Calculated properties

1. low-density a-InGaZnO₄ (ρ = 4.75 g/cm³), Zn atom (bonded to 3 O; to 4 O without the defect; 2.31 Å from the defect) at an O vacancy holding one H (charge -1; as H on metal; the missing O was bonded to 1 In and 3 Zn; nearest metals Zn at 1.7 Å, In at 2.0 Å, Zn at 2.3 Å, Zn at 3.1 Å and Zn at 3.2 Å): DFT-r2SCAN (remark: not checked against measurements; a learned potential made the glass; it may ionize in a larger cell; metals trap two of the electrons, and in HSE06 such forms are almost never as stable as charge +1; without the cell's charged background, about 0.2 eV higher per unit of positive charge; with the core hole its sign may differ) Zn 1s XPS binding energy shift (initial-state approximation) referenced to the mean of all Zn sites in the defect-free film 1.09 eV, defect-induced initial-state shift in the Zn 1s binding energy of the same atom 0.88 eV
2. amorphous gallium zinc oxide with an atomic Ga:Zn ratio of 1:2, Zn atom (bonded to 4 O; 3.92 Å from the defect) at interstitial H (charge -1; as H on metal; nearest metals Ga at 1.5 Å, Zn at 2.2 Å, Zn at 2.3 Å, Zn at 2.9 Å and Zn at 3.4 Å): DFT-r2SCAN (remark: not checked against measurements; a learned potential made the glass; usually not the lowest form at this charge; without the cell's charged background, about 0.2 eV higher per unit of positive charge; with the core hole its sign may differ) Zn 1s XPS binding energy shift (initial-state approximation) referenced to the mean of all Zn sites in the defect-free film -0.68 eV, defect-induced initial-state shift in the Zn 1s binding energy of the same atom -0.36 eV
3. a-In–Ga–Zn–O with cation ratio In:Ga:Zn = 3:1:2, Zn atom (bonded to 4 O; 1.86 Å from the defect) at an O vacancy (charge +2; the missing O was bonded to 2 In and 2 Zn; nearest metals Zn at 1.9 Å, In at 2.2 Å, In at 2.3 Å, Zn at 2.5 Å and In at 3.6 Å): DFT-r2SCAN (remark: not checked against measurements; a learned potential made the glass; without the cell's charged background, about 0.2 eV higher per unit of positive charge; with the core hole its sign may differ) Zn 1s XPS binding energy shift (initial-state approximation) referenced to the mean of all Zn sites in the defect-free film 0.34 eV, defect-induced initial-state shift in the Zn 1s binding energy of the same atom 0.27 eV
4. a-In–Ga–Zn–O with cation ratio In:Ga:Zn = 2:1:1, Zn atom (bonded to 3 O; to 4 O without the defect; 1.54 Å from the defect) at an O vacancy (charge 0; the missing O was bonded to 2 Ga and 1 Zn; nearest metals Zn at 1.5 Å, Ga at 1.6 Å, Ga at 2.3 Å, Ga at 2.5 Å and Ga at 3.4 Å): DFT-r2SCAN (remark: not checked against measurements; a learned potential made the glass; with the core hole its sign may differ) Zn 1s XPS binding energy shift (initial-state approximation) referenced to the mean of all Zn sites in the defect-free film 0.73 eV, defect-induced initial-state shift in the Zn 1s binding energy of the same atom 0.58 eV
5. amorphous indium zinc oxide with an atomic In:Zn ratio of 1:3, Zn atom (bonded to 4 O and 1 H; to 5 O without the defect; 1.92 Å from the defect) at interstitial H (charge -1; as H on metal; nearest metals Zn at 1.6 Å, Zn at 1.9 Å, In at 2.7 Å, Zn at 2.9 Å and Zn at 2.9 Å): DFT-r2SCAN (remark: not checked against measurements; a learned potential made the glass; usually not the lowest form at this charge; includes a lasting rearrangement of the glass; without the cell's charged background, about 0.2 eV higher per unit of positive charge; with the core hole its sign may differ) Zn 1s XPS binding energy shift (initial-state approximation) referenced to the mean of all Zn sites in the defect-free film 0.35 eV, defect-induced initial-state shift in the Zn 1s binding energy of the same atom 0.15 eV
6. a-In–Ga–Zn–O with cation ratio In:Ga:Zn = 1:1:4, Zn atom (with a share of the trapped electrons; neighbours O at 2.01, 2.02 and 2.04 Å; nearest metal Zn at 2.55 Å; 1.87 Å from the defect) at an O vacancy (charge 0; the missing O was bonded to 4 Zn; nearest metals Zn at 1.7 Å, Zn at 1.9 Å, Zn at 1.9 Å, Zn at 3.0 Å and In at 3.4 Å): DFT-r2SCAN (remark: not checked against measurements; a learned potential made the glass; with the core hole its sign may differ) Zn 1s XPS binding energy shift (initial-state approximation) referenced to the mean of all Zn sites in the defect-free film 0.60 eV, defect-induced initial-state shift in the Zn 1s binding energy of the same atom 0.51 eV
7. a-In–Ga–Zn–O with cation ratio In:Ga:Zn = 1:3:6, Zn atom (neighbours O at 1.82, 1.89 and 1.97 Å; nearest metal Ga at 2.81 Å; 2.3 Å from the defect) at an O vacancy (charge +2; the missing O was bonded to 4 Zn; nearest metals Zn at 2.2 Å, Zn at 2.3 Å, Zn at 2.5 Å, Zn at 2.6 Å and Zn at 2.7 Å): DFT-r2SCAN (remark: not checked against measurements; a learned potential made the glass; without the cell's charged background, about 0.2 eV higher per unit of positive charge; with the core hole its sign may differ) Zn 1s XPS binding energy shift (initial-state approximation) referenced to the mean of all Zn sites in the defect-free film 1.43 eV, defect-induced initial-state shift in the Zn 1s binding energy of the same atom 1.45 eV
8. amorphous In-Zn oxide (In:Zn = 1:5), Zn atom (bonded to 4 O; 3.65 Å from the defect) at an O vacancy (charge +2; the missing O was bonded to 3 In; nearest metals In at 2.1 Å, In at 2.3 Å, In at 2.9 Å, Zn at 2.9 Å and Zn at 3.1 Å): DFT-r2SCAN (remark: not checked against measurements; a learned potential made the glass; includes a lasting rearrangement of the glass; without the cell's charged background, about 0.2 eV higher per unit of positive charge; with the core hole its sign may differ) Zn 1s XPS binding energy shift (initial-state approximation) referenced to the mean of all Zn sites in the defect-free film 0.19 eV, defect-induced initial-state shift in the Zn 1s binding energy of the same atom 0.23 eV
9. a-In–Ga–Zn–O with cation ratio In:Ga:Zn = 4:1:1, Zn atom (bonded to 4 O; 2.42 Å from the defect) at interstitial H (charge -1; as a hydroxyl; nearest metals In at 2.3 Å, Zn at 2.4 Å, In at 2.5 Å, Zn at 2.5 Å and In at 2.7 Å): DFT-r2SCAN (remark: not checked against measurements; a learned potential made the glass; it may ionize in a larger cell; metals trap two of the electrons, and in HSE06 such forms are almost never as stable as charge +1; without the cell's charged background, about 0.2 eV higher per unit of positive charge; with the core hole its sign may differ) Zn 1s XPS binding energy shift (initial-state approximation) referenced to the mean of all Zn sites in the defect-free film -0.12 eV, defect-induced initial-state shift in the Zn 1s binding energy of the same atom 0.27 eV